KN3 (potassium azide) (space group P4/mmm, No. 123) (on the lattice of RbN3) was studied in r2SCAN, where its electron band mass equals 0.74 m_0. Ag2PdBr4 (space group P4/mmm, No. 123) (on the lattice of K2PdBr4) was studied in RPBE, where its electron band mass equals 0.37 m_0.